Simulation summary

r2SCAN+rVV10 gives a surface Ir atom (bonded to 9 Ir, and to O of the adsorbate; 0.1 Å above the adsorbate-free surface's top heavy atom) beside intact adsorbed EtOH on pristine Ir(111) (coverage 0.98 per nm²) a lower end of the Ir–Ir bond-length range of 2.70 Å, an Ir-Ir bond length (max) of 2.74 Å and a bond length between surface Ir and adsorbate O of 2.24 Å.